Simulation summary

1. Ni4Cu4AlIn5 in Amm2: HSE06 (remark: doubtful: it includes the strain energy of another functional's geometry) energy of mixing from Ni2Cu2Al3 and Ni2Cu2In3 in the I4mm structure 22.38 meV/atom